First-principles data

Crystal & Space group & Case & Method & Electron work function [eV] \\
\hline
tetragonal Ag₂V₃ & No. 139 & (110)-oriented surface, slab thickness = 6.4 Å & DFT (PBEsol) & 4.48 \\